DFT results

* scission of the Si-N bond of Si(NH$_2$)$_2$(OH)-NHSiH$_3$ (a Si3N4 model cluster) by OH⁻ in aqueous solution, extra explicit waters: 6, etchant: 1 M, mechanism: associative: PBE0-D3(BJ)/SMD//B3LYP-D4 (remark: this method missed its lab check; in ωB97M-V/SMD it lies below a neighboring minimum, so is no barrier from that side) ΔG(separated reactants → H-transfer TS3) at 25 °C -3.9 kJ mol⁻¹